Computed values

| crystal | functional | remark | adsorption energy (negative values indicate binding) [eV] | ΔE$_{f}$ [BH$_{3}$(g)/H$_{2}$O(g)/CH$_{4}$(g)/H$_{2}$(g) reference] [eV] |
|---|---|---|---|---|
| BH2OC(CH3)(CHC(CH3)(O)) adsorbed on Pt(111) | RPBE//rev-vdW-DF2 | the same calculation in rev-vdW-DF2 missed its lab check | 1.45 | 6.09 |